Calculated properties

compound & system & method & result \\
\hline
sixth transition state in the aqueous cleavage of the Si-N bond of Si(NH2)2F-NHSiH3 (a cluster model of silicon nitride) by HF2⁻ with NH4⁺ & 3 further explicit waters, etchant at 1 mol/L, its parts already together, associative path; at this point: Si-N breaks & ωB97M-V/SMD//B3LYP-D4 & Wiberg index of the scissile Si–N bond to the leaving group 0.05 \\
TS4 for the aqueous cleavage of the Si-N bond in the Si(NHSiH$_{3}$)(NH$_{2}$)$_{2}$-NHSiH$_{3}$ cluster model of silicon nitride by H$_{2}$F$_{3}$⁻ & 3 further explicit waters, etchant at 1 mol/L, associative path; at this point: H transfer & ωB97M-V/SMD//B3LYP-D4 & Wiberg index of the scissile Si–N bond to the leaving group 0.54; IAO-derived charge of the silicon center 1.80 e; IAO charge q(N) of the leaving atom -1.04 e \\